DFT results

We ran r2SCAN meta-GGA on a free-standing [0001] nanowire (d = 1.25 nm) of Pt2Al3 [P-3m1] (40 atoms per repeat, as Al24Pt16) and found that its average bond length change upon relaxation from the ideal cut is -1.0 % and its maximum transverse internuclear separation d_max in the wire is 11.9 Å.

When a complex of a nitrogen dopant on an oxygen site and a zinc dopant on a tin site in rutile SnO2 [P4_2/mnm] (in its lowest form at each charge) is calculated with DD-r2SCAN (remark: not checked against measurements), the transition level ε(2+/0) measured from the VBM is 2.72 eV, the dε(+2/0)/dP, referenced to the VBM is -8 meV/GPa and the rate of change with pressure of E_C − E_T for the (+2/0) level is 61 meV/GPa.

We ran HSE06 hybrid DFT on a complex of a gallium-on-arsenic antisite and a sulfur dopant on an arsenic site in zinc-blende GaAs [F-43m] (in its lowest form at each charge) and found that its hydrostatic strain-induced shift in formation energy for charge state q = 0 at ΔV/V = -1.5% is 13 meV, its hydrostatic strain-induced shift in formation energy for charge state q = 0 at ΔV/V = +1.5% is -17 meV, its ΔE_f at -2% biaxial strain in the (001) plane, lowest-energy defect orientation, q = 0 is -74 meV, its ΔE_f at +2% biaxial strain in the (001) plane, lowest-energy defect orientation, q = 0 is -85 meV, its change in defect formation energy at -1% strain under uniaxial stress along [110] for charge state 0, most favorable orientation is -37 meV and its change in defect formation energy at +1% strain under uniaxial stress along [110] for charge state 0, most favorable orientation is -31 meV.

When a cobalt dopant on a titanium site in rutile TiO2 (net spin 4 μB at charge -1 and 3 μB at charge -2) is calculated with r2SCAN meta-GGA (remark: the spin is unsure; a lower electronic state was found; depends on the cell's size; the host also self-traps holes; such energies were too low in their lab check), the vertical transition energy for radiative hole capture, initial charge state -2 is 0.28 eV and the vertical optical ionization energy, hole to the valence band, initial charge state -1 is 1.46 eV.

We ran PBE0-D3(BJ)//ωB97X-D3(BJ) on the gas-phase ion-pair formation e⁻ + Cu(nacnac)(CNMe) → Cu(CNMe)⁻ (as loosely held pieces) + nacnac⁺ (rearranged) + e⁻ (CNMe: methyl isocyanide, nacnac: N,N'-dimethyl-2,4-pentanediiminato) (remark: not checked against measurements) and found that its thermochemical threshold at 0 K is 7.72 eV.

When an MFM capacitor at V = 0 (film: Pca21 Hf0.5Zr0.5O2 (001), both electrodes: TiN (111) with Ti termination) (8 cation planes thick, ordered alloy, rock-salt TiN strained to fit the film, abrupt single-domain model, polarization counted from cubic fluorite, with Hf in place of all the outermost cations at its top interface, polarized toward the top interface) is calculated with PBEsol on r2SCAN+rVV10 geometries (remark: not checked against measurements; the reference film became distorted at an interface), the n-type Schottky barrier shift at the top interface with respect to the stoichiometric case is 0.56 eV.

We ran r2SCAN on r2SCAN+rVV10 geometries on the reaction W-O + HCl → W-Cl + H-O of one molecule with one W-O bond in WO3 (amorphous) (at one 1.81 Å bond picked as typical, with the attacked W bonded to 4 O, and the leaving O to 2 W at an angle of 124° to the bond) (remark: barely checked against measurements; a learned potential made the glass; its cells are open ones, with large voids; probably about 0.2 eV too low, to judge by coupled cluster on molecules; the search is unsure in glasses with a metal; the attacked bond doesn't fully break) and found that its TS energy (relative to the isolated molecule and bare glass) is 0.73 eV and its E_TS − E(lowest state of the molecule beside the bond) is 1.04 eV.

We ran r2SCAN meta-GGA on a tantalum dopant on a hafnium site in HfZrO4 [Pc] (net spin 0 μB at charge +1 and 1 μB at charge 0) (remark: the host also self-traps holes; such energies were too low in their lab check) and found that its vertical transition energy for radiative hole capture, initial charge state 0 is 3.13 eV.

When the band of the Si-O stretch of O bonded to La and Si (the higher in wavenumber of 2 such; one mode per cell) at the reacting site after the step La-O-H* + Hf(NMe2)4 → La-O-Hf(NMe2)3* + HNMe2 (earlier: LaCp3 binds at O-H and loses Cp as CpH, then H2O replaces the grafted group's Cp with OH, releasing CpH (twice)) on hydroxylated α-cristobalite SiO2(101) (single silanols, 4.9 OH/nm²) (1.6 nm² cell) is calculated with rev-vdW-DF2 (remark: other bonds also changed, which the equation doesn't show; the product may have lower forms), the average interatomic distance in the bonds that stretch is 1.601 Å.

We ran r2SCAN+rVV10 on a C atom (in a molecule with no bond to the surface; bonded to 2 O and C) of intact adsorbed EtCOOH on β-Si3N4 (0001) facet functionalized with NH2 at 6.0/nm² and NH at 6.0/nm² (coverage 0.67 per nm²) and found that its C-O bond length (min) is 1.22 Å, its distance from C to its farthest bonded O neighbor is 1.32 Å, its d_C-C is 1.51 Å and its vertical offset Δz from the highest non-H atom of the pre-adsorption surface is 2.4 Å.

When the band of the scissor of NH2 bonded to Si (2 modes per cell) at the reacting site before the step N-H* + Hf(NEtMe)4 → N-Hf(NEtMe)3* + HNEtMe on Si(100)-(2×1), with one NH2 and one H on each dimer, and every NH2 on the same side of the row (1.2 nm² cell) is calculated with rev-vdW-DF2, the intensity-weighted mean harmonic frequency is 1525 1/cm.

We ran r2SCAN meta-GGA on a complex of a carbon dopant on an oxygen site and a silicon dopant on a hafnium site in monoclinic HfO2 (on the O site with 4 Hf neighbours at a mean 2.20 Å, net spin 0 μB at charge 0 and 1 μB at charge -1) (remark: it has rearranged away from the named sites; one charge is never the lowest (negative U)) and found that its mass-weighted lattice relaxation ΔQ between the 0 and -1 charge states is 4.40 amu^½ Å and its maximum atomic displacement between charge states 0 and -1 is 0.66 Å.